Compound  Space group  expt.  Theory  Remark  Result
Ru4IrSi5  R-3m  -  DFT-r2SCAN  -  V/N 13 Å³ per atom
GaSi4H3Se  P21/m, no. 11  -  DFT-r2SCAN  -  K0 17 GPa
Sn2Pb2Au3Mn (10-10)  P-3m1, no. 164  -  RPBE  -  H adsorption energy (RPBE) 0.06 eV; ΔE_CO* (RPBE) -0.84 eV; RPBE-calculated ΔE_ads(H) − ΔE_ads(CO) 0.90 eV
lead sulphide  C2/c, no. 15  PbS (phase not stated): band gap = 0.41 eV (bulk crystal)  DFT-HSE06  -  computed VBM–CBM gap 1.6 eV
Ga15Cu4LiAs10S10  P-4, no. 81  -  DFT-r2SCAN  -  E_form -0.6 eV/atom
GaNi15CoY4Ca6Si3  P-1, no. 2  -  DFT-r2SCAN  the magnetic order is undecided  maximum atomic magnetic moment μ_max 1.45 μB; μ_0M_s 0.00 T; magnitude of the spin polarisation P at the Fermi energy 0.00 %; energy advantage of parallel spin alignment over the best alternative arrangement -3 meV per magnetic atom
Hg10GeTcSe4S8 (110)  P1, no. 1  -  r2SCAN+rVV10  perhaps lowered by a distortion  E_surf 0.3 J/m2
Mg4Bi3  P-3m1  -  r2SCAN+rVV10  -  E_form -0.2 eV/atom